According to scalar-relativistic MP2, an isolated pair of neutral As and Ru atoms (lowest electronic state found, relative to the separate atoms) (remark: not checked against measurements) has an interaction energy at a separation of 1.8 Å of -1.834 eV.
According to scalar-relativistic LDA, a pair of neutral Ar and Os atoms in vacuum (lowest electronic state found, relative to the separate atoms) (remark: not checked against measurements) has an interaction energy at a separation of 0.7 Å of 599.4 eV, an interaction energy at a separation of 0.8 Å of 360.4 eV and an interaction energy at a separation of 0.9 Å of 219.9 eV.
At the scalar-relativistic r2SCAN level, a pair of neutral B and V atoms in vacuum (lowest electronic state found, relative to the separate atoms) (remark: not checked against measurements; r2SCAN's free V atom has a configuration that isn't the lowest in CCSD(T)) shows an interaction energy at a separation of 1.2 Å of 4.903 eV, an interaction energy at a separation of 1.3 Å of 2.083 eV, an interaction energy at a separation of 1.4 Å of 0.316 eV, an interaction energy at a separation of 1.5 Å of -0.738 eV and an interaction energy at a separation of 1.6 Å of -1.293 eV.
According to scalar-relativistic PBE0, an isolated pair of neutral I and Xe atoms (lowest electronic state found, relative to the separate atoms) (remark: not checked against measurements) has an interaction energy at a separation of 1.4 Å of 82.72 eV, an interaction energy at a separation of 1.5 Å of 59.27 eV, an interaction energy at a separation of 1.6 Å of 42.54 eV, an interaction energy at a separation of 1.8 Å of 22.38 eV, an interaction energy at a separation of 2 Å of 11.64 eV and an interaction energy at a separation of 2.2 Å of 5.892 eV.